First-principles data

## diamond-cubic Ge [Fd-3m], pair made of Si at a substitutional site and a F interstitial, at the measured lattice, charge +1, C1 symmetry, local vibrational mode: the highest of 4, shared by the defect's Si and F
DFT-PBEsol results
harmonic vibrational frequency (64-site supercell, single k-point): 603 cm^-1

## Ru substituting for Sc at the Σ3 (112)[1-10] symmetric tilt grain boundary in L12 Al3Sc, 1.22 solute atoms per nm²
r²SCAN + Landauer transport results
remark: this method missed its lab check on pure metals' clean boundaries; may not be converged
ΔRA relative to the clean boundary: 0.22 fΩ m²
AR: 1.99 fΩ m²
mean reflection coefficient for electrons: 52.8 %
Landauer conductance divided by cross-sectional area: 0.2651 ×10¹⁵ S/m²

## α-cristobalite SiO2(101) with 4.9 single silanols per nm², reaction O-SiH2(NEt2)* + O3 → O-SiH2(NEtCHMe-OOOH)* (oxidant's insertion; following O-H* + SiH2(NEt2)2 → O-SiH2(NEt2)* + HNEt2; the grafted Si is bonded to one O of the surface), 1.63 nm² cell
rev-vdW-DF2//r²SCAN+rVV10 results
remark: not checked against measurements; an electron probably moves on adsorption; the surface has already gained unpaired spins
adsorption energy before reaction, E(adsorbed) − E(separated): -0.42 eV

## intermediate in the insertion reaction AlF3 + GeH2 → Al(GeH2F)F2 in the gas phase, on the singlet surface, new bonds made with the old ones still present
PBE0-D3(BJ)//ωB97X-D3(BJ) results
remark: not checked against measurements
H − H(separated reactants) at 298 K: -119.5 kJ/mol

## the gas-phase protolysis SnH3(CH3) + H2 → SnH4 + CH4
ωB97M-V//ωB97X-D3(BJ) results
remark: this method missed its lab check on activation energies
enthalpy barrier at 298 K with respect to the free reactants on the singlet potential energy surface: 289.7 kJ/mol

## F/H-terminated AlN(10-10) (one F per surface Al, one H per surface N), etch step *AlF + *N + HF(g) + H2O(g) → *AlF-F + *N-H + H2O(g), where F is shared with Al (HF splitting its H-F bond over AlF and N, with H2O as the proton's relay), cell area 0.93 nm²
r²SCAN+rVV10 results
remark: not checked against measurements
intrinsic activation barrier (referenced to the adsorbed reactants): 2.21 eV
E(TS) − E(separated reactants): 0.95 eV
energy barrier for the back reaction from the adsorbed product complex: 0.31 eV

## bilayer of α-In2Se3-type Al2Se3 (fourfold side down) on α-In2Se3-type Al2Se3 (fourfold side up) in AcBbA BaAcB stacking, stacking sequence read from the bottom up, capital letters denote anions
DFT (LDA) results
remark: not checked against measurements
computed energy gap: 1.35 eV

## W(110) slab with a p(2×1) array of O adatoms in threefold-coordinated hollows (½ monolayer), O atom (in O2Ru; bonded to Ru, and to 2 W of the surface) of reacted RuO4 (split into O2Ru (on W) and 2 × O (on W)), 0.88 nm⁻² coverage
r²SCAN ΔSCF on r²SCAN+rVV10 geometries results
remark: its lab check passed, but had no case like this; other products may be lower
O 1s binding energy (referenced to the Fermi level, calibrated to one measured line): 529.98 eV

## 2×1-reconstructed Si(100) with each dimer atom terminated by one H, reaction Si-H* + CoCp2 → Si-C5H5* + CoH(C5H5) (ligand's swap with surface hydrogen), 1.18 nm² supercell
r²SCAN+rVV10 results
ZPE(TS) − ZPE(adsorbed state): -0.02 eV
ZPE correction to the transition state energy, referenced to the separated reactants: -0.02 eV
ΔE_ZPE of adsorption, prior to reaction: 0.01 eV
ZPE contribution to the overall reaction energy, with reactants and products both at infinite separation: -0.05 eV

## reaction SiH3CH3* → SiH2CH3* + H* on Si-terminated PtSi(011) (axes b < a < c) precovered with 4.4 PF3 per nm², supercell area of 1.58 nm²
rev-vdW-DF2 results
remark: this method missed its lab check on clean surfaces' barriers; the layer rearranges into a lower form than its reference; the layer has a lower arrangement that the search missed; counts from the reactant's rearranged layer; the search may have missed a lower arrangement of the layer
reaction barrier measured from the adsorbed reactant: 0.62 eV

## bare (0001)-oriented slab of hexagonal La2O3, surface O atom (bonded to 4 La; 0.9 Å below the adsorbate-free surface's top heavy atom) beside reacted SiCl4 (split into Cl3Si (on La and O) and Cl (on La)), 0.83 nm⁻² coverage
r²SCAN+rVV10 results
remark: other products may be lower
minimum bond distance r_min(O–La): 2.32 angstrom
largest bond length d(O–La): 2.56 angstrom

## cubic NiSi2 [Fm-3m], bound F–vacancy pair, with the vacancy on the Ni site,, F neighboring 2 Si, after a single Si hop from its own site to one normally held by Ni
DFT (r2SCAN) results
remark: rough, from a coarse k-mesh
relaxation volume: 9.9 Å^3